DFT results

ordered AlP0.8Sb0.2 (space group Cm), neutral missing Al atom (site 3 of 5), supercell size: 50 atoms; HISS; calculated largest energy gap near the Fermi level 0.994 eV; calculated HOMO-LUMO gap 0.994 eV; net magnetic moment of the simulation cell (spin only) 1 Bohr magnetons; largest atomic spin magnetic moment 0.166 Bohr magnetons